Computed values

formula & symmetry & case & experimental value & theory & result \\
\hline
Ti3Sr2BaO9 & P-3m1 & Ru substituting for Ti (Ru_{Ti}) (site 2 of 2), 1 in 6 & - & HSE06 & computed gap between filled and empty levels 0.000 eV \\
CaSrPCl (110) & P4/mmm & 6.1 Å film & - & HSE06 & ionization potential 4.0 eV \\
CdSiAs2 & R3m & (11-20) surface, 4.2 Å film & CdSiAs2 (chalcopyrite, I-42d): electron affinity = 3.85 eV & PBE & electron affinity 4.3 eV \\
rock-salt KH (001) & - & 11.2 Å film & - & r2SCAN+D3(BJ) & ionization potential 4.0 eV \\
AlGa3O6 & R3 & neutral Ga vacancy (V_{Ga}) (site 3 of 3), 40-atom cell, from the pure elements & - & MACE-MPA-0+D3(BJ) (machine-learned potential) & formation energy 9.4 eV \\
WMo2Hf3N6 & P3 & - & - & PBE & density 11.83 g/cm³; mean distance to the nearest neighbour 2.101 Å; lattice constant a 5.256 Å; lattice constant c 5.839 Å; mean distance from W to its 3 nearest neighbours 2.138 Å; mean distance from Mo to its 3 nearest neighbours 2.085 Å \\
Zr6CN3 & R3 & B substituting for N (B_{N}) (site 1 of 3), 1 in 9 & - & PBE & lattice constant a 5.706 Å; lattice constant c 15.90 Å; mean distance from the doped site to its 6 nearest neighbours 2.377 Å; change in volume per atom 1.286 % \\
NiLaMg2 (001) & Cmcm & 4.1 Å film & - & LDA & density of states within about 0.2 eV of the Fermi level 0.947 states/eV per atom \\